formula & space group & system & theory & remark & WF [eV] \\
\hline
Rb$_2$TaF$_2$Br$_4$ & #12 & (110) surface plane, film 5.9 angstroms in thickness & vdW-DF2 & - & 3.63 \\
Sc$_4$AuGa$_3$ & #123 & (110) surface plane, film 11.8 angstroms in thickness & r²SCAN+D3(BJ)-ATM & - & 4.00 \\
PdNiZnIn & #216 & (110) surface plane, film 10.9 angstroms in thickness & vdW-DF-cx & - & 4.69 \\
MnRh$_2$Ga & #225 & (110) surface plane, film 10.6 angstroms in thickness & DFT-HSE06 & - & 4.55 \\
Ir$_4$Al & #87 & (101) surface plane, film 9.7 angstroms in thickness & r²SCAN+SOC & - & 4.92 \\
Mn$_2$Co$_4$Ga$_2$C & #139 & (101) surface plane, film 4.2 angstroms in thickness & DFT-HSE06 & doubtful & 4.46 \\
Ti3Sn & Cmcm & (010) surface, 10.4 Å film & r²SCAN+D3(BJ) & - & 4.01 \\
lutetium oxide bromide & - & Te replacing Br ($\mathrm{Te_{Br}}$) in a sheet, x_Te = 25% & LAK & doubtful & 5.99 \\
PtCoGe & #156 & (11-20) surface plane, film 6.1 angstroms in thickness & DFT-PBEsol & - & 4.86 \\
VMo$_4$ & #12 & (001) surface plane, film 8.0 angstroms in thickness & rMGGAC & - & 3.88 \\
Cu$_2$Zn$_3$ & #43 & (100) surface plane, film 6.5 angstroms in thickness & DFT-PBEsol & doubtful: the cells may differ in a second way, such as a distortion that only some of them made, so their differences needn't come from the stated change & 4.78 \\
Zr$_3$Sn & - & (001) film, approximately 10 Å thick & DFT-r2SCAN & - & 4.09 \\
LaYInGa & - & (110) film, ~8 Å thick, outermost In replaced by Pb & DFT-PBEsol & - & 3.69 \\
CaAuZn$_3$ & #107 & (100) surface plane, film 4.1 angstroms in thickness & DFT-r2SCAN & - & 3.48 \\
Hf$_2$Zr$_3$N$_5$ & #139 & (001) surface plane, film 11.3 angstroms in thickness & r²SCAN+SOC & doubtful & 2.24 \\
HfNi3Zn2 & P-3m1 & (10-10) surface, 10.8 Å film & DFT-r2SCAN & - & 3.84 \\
ZrTiZnGa & I-4m2 & (100) surface, 4.1 Å film & r²SCAN+D3(BJ)-ATM & - & 3.75 \\
NbPt8 & I4/mmm & (001) surface, 5.9 Å film & rMS-RPBEl & - & 5.16 \\
Ta$_5$W$_4$Cu & #123 & (110) surface plane, film 4.5 angstroms in thickness & SOGGA & - & 4.65 \\
Mn$_2$CoNi & #119 & (100) surface plane, film 5.2 angstroms in thickness & DFT-PBEsol & doubtful & 4.68 \\
Ti$_5$In & - & (010) film, approximately 12 Å thick & rMS-RPBEl & - & 3.70 \\
RhPt$_3$ & #139 & (100) surface plane, film 7.8 angstroms in thickness & r²SCAN+SOC & - & 5.51 \\
CuGeAsSe & #160 & (11-20) surface plane, film 5.9 angstroms in thickness & BEEF-vdW & - & 5.34 \\
HfTa$_2$Al$_2$ & #127 & (100) surface plane, film 10.7 angstroms in thickness & BLYP & - & 3.33 \\